hybrid DFT (HSE06) gives ScYCSe(11-20) (R3m, #160) (5.4 Å film) a ⟨d_NN⟩ of 2.331 Å, a separation of the film's two opposite outermost atomic planes of 4.498 Å and a shortest interatomic contact of 2.182 Å.

hybrid DFT (HSE06) gives the (111) surface of Rb2PdF6 (Fm-3m) (14.8 Å film) a ⟨d_NN⟩ of 2.157 Å, a separation of the film's two opposite outermost atomic planes of 12.27 Å and a shortest interatomic contact of 1.900 Å.

DFT (r2SCAN) gives Ta2TiGe3Si3(001) (C2, #5) (13.3 Å film) a ⟨d_NN⟩ of 2.595 Å, a separation of the film's two opposite outermost atomic planes of 11.48 Å and a shortest interatomic contact of 2.529 Å.

DFT (r2SCAN) predicts that the (110) facet of LaPt intermetallic (Fm-3m, #225) (12.6 Å film) has a ⟨d_NN⟩ of 2.906 Å, a separation of the film's two opposite outermost atomic planes of 10.64 Å and a shortest interatomic contact of 2.854 Å.

hybrid DFT (HSE06) predicts that AgSbS2(100) (Pnma, #62) (15.4 Å film) has a ⟨d_NN⟩ of 2.496 Å, a separation of the film's two opposite outermost atomic planes of 13.96 Å and a shortest interatomic contact of 2.401 Å.

DFT (PBEsol) predicts that the (110) facet of copper indium antimonide (Cu2In2Sb) (C2/m, #12) (10.5 Å film) has a ⟨d_NN⟩ of 2.566 Å, a separation of the film's two opposite outermost atomic planes of 8.690 Å and a shortest interatomic contact of 2.455 Å.

DFT (PBEsol) gives the (11-20) surface of PdS (P63/mmc) (9.0 Å film) a ⟨d_NN⟩ of 2.416 Å, a separation of the film's two opposite outermost atomic planes of 7.131 Å and a shortest interatomic contact of 2.375 Å.

DFT (PBEsol) gives a (11-20) film of Pt2Ag (about 12 Å thick ({110} on the underlying cubic axes), with Cu for the outermost Ag) a ⟨d_NN⟩ of 2.648 Å, a thickness t measured between outermost atomic centres of 10.69 Å and a substituent–host NN distance in the slab of 2.569 Å.

DFT (r2SCAN) predicts that the (110) facet of titanium tantalum carbide (Ti4Ta2C5) (C2/m, #12) (8.8 Å film) has a ⟨d_NN⟩ of 2.050 Å, a separation of the film's two opposite outermost atomic planes of 7.868 Å and a shortest interatomic contact of 1.971 Å.

DFT (r2SCAN) predicts that the (110) facet of MgZrPdCu intermetallic (F-43m, #216) (11.3 Å film) has a ⟨d_NN⟩ of 2.703 Å, a separation of the film's two opposite outermost atomic planes of 9.222 Å and a shortest interatomic contact of 2.631 Å.

DFT (PBEsol) gives a (100) slab of MnCoSn4 intermetallic (about 10 Å thick, with Pb for the outermost Sn) a ⟨d_NN⟩ of 2.631 Å, a thickness t measured between outermost atomic centres of 9.016 Å and a substituent–host NN distance in the slab of 2.675 Å.

hybrid DFT (HSE06) predicts that the (100) facet of indium gallium aluminum nitride (In3GaAl2N6) (C2, #5) (9.9 Å film) has a ⟨d_NN⟩ of 1.924 Å, a separation of the film's two opposite outermost atomic planes of 8.495 Å and a shortest interatomic contact of 1.793 Å.

DFT (r2SCAN) predicts that Sr2N2Cl(010) (C2/c, #15) (6.1 Å film) has a ⟨d_NN⟩ of 2.095 Å, a separation of the film's two opposite outermost atomic planes of 4.650 Å and a shortest interatomic contact of 1.284 Å.

DFT (PBEsol) gives the (001) surface of La5Ga2 (C2/c) (8.7 Å film) (remark: doubtful: the cells may differ in a second way, such as a distortion that only some of them made, so their differences needn't come from the stated change) a ⟨d_NN⟩ of 3.024 Å and a separation of the film's two opposite outermost atomic planes of 7.061 Å.

hybrid DFT (HSE06) gives the (010) facet of calcium tin selenide (Ca2SnSe4) (Pbam, #55) (11.7 Å film) a ⟨d_NN⟩ of 2.736 Å, a separation of the film's two opposite outermost atomic planes of 10.89 Å and a shortest interatomic contact of 2.609 Å.

DFT (r2SCAN) predicts that the (101) facet of TaPt4 intermetallic (I4/m, #87) (13.3 Å film) has a ⟨d_NN⟩ of 2.696 Å, a separation of the film's two opposite outermost atomic planes of 12.41 Å and a shortest interatomic contact of 2.669 Å.